First-principles data

compound  space group  case  expt.  theory  remark  result
A15 Ta  -  -  Ta (Im-3m): longitudinal speed of sound 4159 m/s (293 K), transverse speed of sound 2.031 km/s (298 K, quasi-isotropic), Debye temperature 246 K; Ta (bcc, Im-3m): Poisson's ratio 0.342  DFT-PBEsol  -  Poisson's ratio (Hill average) 0.368; longitudinal speed of sound in a polycrystal 4.157 km/s; transverse speed of sound in a polycrystal 1.899 km/s; elastic Debye temperature 242.6 K
CaCoNiSn2  I-4m2  -  -  DFT-PBEsol  -  Poisson's ratio (Hill average) 0.379; longitudinal speed of sound in a polycrystal 4.024 km/s; transverse speed of sound in a polycrystal 1.778 km/s; elastic Debye temperature 221.3 K
cubic PdCs2F6  Fm-3m  -  -  DFT-HSE06  -  Poisson's ratio (Hill average) 0.315; longitudinal speed of sound in a polycrystal 2.373 km/s; transverse speed of sound in a polycrystal 1.234 km/s; elastic Debye temperature 148.7 K
Ti3GaC  Pm-3m  -  -  DFT (LDA)  -  Poisson's ratio (Hill average) 0.249; longitudinal speed of sound in a polycrystal 7.633 km/s; transverse speed of sound in a polycrystal 4.413 km/s; elastic Debye temperature 610.8 K
cubic CuMo4Ti  F-43m  -  -  DFT-PBEsol  -  Poisson's ratio (Hill average) 0.357; longitudinal speed of sound in a polycrystal 5.688 km/s; transverse speed of sound in a polycrystal 2.684 km/s; elastic Debye temperature 357.3 K
cubic FeScSrBaO6  F-43m  at the lattice parameters of BaSrScTiO6  -  DFT-PBEsol  -  Poisson's ratio (Hill average) 0.256; longitudinal speed of sound in a polycrystal 6.183 km/s; transverse speed of sound in a polycrystal 3.542 km/s; elastic Debye temperature 498.0 K
A15 AuNb3  -  -  Debye temperature 280 K (A15, calorimetric)  optB88-vdW  -  Poisson's ratio (Hill average) 0.352; longitudinal speed of sound in a polycrystal 5.001 km/s; transverse speed of sound in a polycrystal 2.389 km/s; elastic Debye temperature 305.4 K
MgCr2O4  Fd-3m  -  -  DFT-PBEsol  not the ground state  Poisson's ratio (Hill average) 0.329; longitudinal speed of sound in a polycrystal 8.014 km/s; transverse speed of sound in a polycrystal 4.045 km/s; elastic Debye temperature 620.2 K
Rb2O  Fm-3m  on the lattice of K2O  -  DFT-r2SCAN  -  Poisson's ratio (Hill average) 0.362; longitudinal speed of sound in a polycrystal 4.176 km/s; transverse speed of sound in a polycrystal 1.943 km/s; elastic Debye temperature 234.3 K
hexagonal CuTlSe  P63/mmc  -  -  DFT-PBEsol  -  Poisson's ratio (Hill average) 0.333; longitudinal speed of sound in a polycrystal 3.032 km/s
cubic Ni4RhTa  F-43m  -  -  DFT-PBEsol  -  Poisson's ratio (Hill average) 0.294; longitudinal speed of sound in a polycrystal 5.946 km/s; transverse speed of sound in a polycrystal 3.210 km/s; elastic Debye temperature 468.5 K
KBaBi  F-43m  -  -  DFT (LDA)  -  Poisson's ratio (Hill average) 0.310; longitudinal speed of sound in a polycrystal 2.655 km/s; transverse speed of sound in a polycrystal 1.393 km/s; elastic Debye temperature 130.1 K
cubic SnSr3Se  Pm-3m  -  -  DFT-r2SCAN  -  Poisson's ratio (Hill average) 0.224; longitudinal speed of sound in a polycrystal 3.892 km/s; transverse speed of sound in a polycrystal 2.321 km/s; elastic Debye temperature 225.8 K
cubic Al6K  Pm-3m  -  -  N12  -  Poisson's ratio (Hill average) 0.423
cubic NiLiNa2H6  Fm-3m  -  -  DFT-r2SCAN  -  Poisson's ratio (Hill average) 0.187; longitudinal speed of sound in a polycrystal 6.164 km/s; transverse speed of sound in a polycrystal 3.823 km/s; elastic Debye temperature 606.6 K
cubic CaLi2Ge  Fm-3m  -  -  DFT-HSE06  -  Poisson's ratio (Hill average) 0.207; longitudinal speed of sound in a polycrystal 5.217 km/s; transverse speed of sound in a polycrystal 3.170 km/s; elastic Debye temperature 397.8 K
rocksalt CdO  -  at the lattice parameters of CaO  unstrained CdO (Fm-3m): Debye temperature 450 K  DFT-r2SCAN  -  Poisson's ratio (Hill average) 0.327; longitudinal speed of sound in a polycrystal 4.772 km/s; transverse speed of sound in a polycrystal 2.421 km/s; elastic Debye temperature 336.0 K
cubic Pd7Zr  Fm-3m  pressurized to 3 GPa  -  DFT-PBEsol  -  Poisson's ratio (Hill average) 0.347; longitudinal speed of sound in a polycrystal 5.167 km/s; transverse speed of sound in a polycrystal 2.501 km/s; elastic Debye temperature 340.0 K
cubic CdCu4Zr  F-43m  -  -  DFT-r2SCAN  -  Poisson's ratio (Hill average) 0.293; longitudinal speed of sound in a polycrystal 5.130 km/s; transverse speed of sound in a polycrystal 2.777 km/s; elastic Debye temperature 380.2 K
hexagonal AlCoPt  P-62m  -  -  DFT-PBEsol  -  Poisson's ratio (Hill average) 0.391; longitudinal speed of sound in a polycrystal 4.569 km/s; transverse speed of sound in a polycrystal 1.930 km/s; elastic Debye temperature 275.5 K
Ba4Co  Pm-3m  -  -  DFT-HSE06  -  Poisson's ratio (Hill average) 0.201; longitudinal speed of sound in a polycrystal 2.457 km/s; transverse speed of sound in a polycrystal 1.504 km/s; elastic Debye temperature 135.7 K
cubic Sc4SiTe3  Pm-3m  -  -  DFT-PBEsol  -  Poisson's ratio (Hill average) 0.272; longitudinal speed of sound in a polycrystal 4.963 km/s; transverse speed of sound in a polycrystal 2.776 km/s; elastic Debye temperature 322.2 K
cubic SnW3  Pm-3n  -  -  DFT-HSE06  -  Poisson's ratio (Hill average) 0.295; longitudinal speed of sound in a polycrystal 5.112 km/s; transverse speed of sound in a polycrystal 2.758 km/s; elastic Debye temperature 359.6 K
rocksalt ZrC  -  -  Poisson's ratio 0.19 (cubic), longitudinal speed of sound 8.24 km/s (298 K), Debye temperature 587 K (diffraction)  DFT-r2SCAN  -  Poisson's ratio (Hill average) 0.201; longitudinal speed of sound in a polycrystal 8.389 km/s; transverse speed of sound in a polycrystal 5.134 km/s; elastic Debye temperature 716.1 K
cubic AlNiTa6  Pm-3  -  -  HSEsol  -  Poisson's ratio (Hill average) 0.322; longitudinal speed of sound in a polycrystal 4.665 km/s; transverse speed of sound in a polycrystal 2.389 km/s; elastic Debye temperature 313.4 K
cubic Li5La  F-43m  -  -  DFT-PBEsol  -  Poisson's ratio (Hill average) 0.268; longitudinal speed of sound in a polycrystal 3.838 km/s; transverse speed of sound in a polycrystal 2.160 km/s; elastic Debye temperature 253.3 K
cubic IrMo3N  Pm-3m  -  -  DFT-PBEsol  -  Poisson's ratio (Hill average) 0.269; longitudinal speed of sound in a polycrystal 6.742 km/s; transverse speed of sound in a polycrystal 3.792 km/s; elastic Debye temperature 531.0 K
γ-CuI  F-43m  -  longitudinal speed of sound 2.797 km/s (zincblende, single crystal, 300 K, Hill average of single-crystal constants, ultrasonic pulse), Debye temperature 181 K (zincblende)  GFN1-xTB (tight binding)  -  Poisson's ratio (Hill average) 0.356; longitudinal speed of sound in a polycrystal 3.773 km/s; transverse speed of sound in a polycrystal 1.786 km/s; elastic Debye temperature 193.2 K
cubic Ne  Fm-3m  pressurized to 4 GPa  -  HSE06+D3  -  Poisson's ratio (Hill average) 0.348
cubic CaNaP  F-43m  -  -  DFT (LDA)  -  Poisson's ratio (Hill average) 0.248; longitudinal speed of sound in a polycrystal 6.035 km/s; transverse speed of sound in a polycrystal 3.492 km/s; elastic Debye temperature 399.0 K
Kr  Fm-3m  at 4 GPa  -  rVV10  -  Poisson's ratio (Hill average) 0.330
cubic Cu4AgNb  F-43m  -  -  DFT-HSE06  -  Poisson's ratio (Hill average) 0.301; longitudinal speed of sound in a polycrystal 5.093 km/s; transverse speed of sound in a polycrystal 2.718 km/s; elastic Debye temperature 379.0 K